[DFT-LDA] monoclinic HfSn3S2Se6 (space group Pm, monoclinic), tellurium-on-sulfur substitution (Te_{S}) (next to 3 Sn), 1 out of 8: calculated electronic gap between occupied and empty levels = 0.000 eV